Calculated properties

With r2SCAN, we obtain for NaLiN$_{2}$ (sodium lithium nitride) in No. 194 an E$_{f}$ of -0.27 eV/atom.

Calculations on intermetallic CsRaBi in No. 129 with r2SCAN+rVV10 yield a crystal density of 5.58 g/cm^3, a ΔE vs. competing phases of 59 meV per atom and a cohesive energy E$_{c}$ of 2.46 eV/atom.